Crystal & Symmetry & Method & Bulk modulus [GPa] \\
\hline
Cu10Hf7 & Cmce, #64 & r²SCAN & 147 \\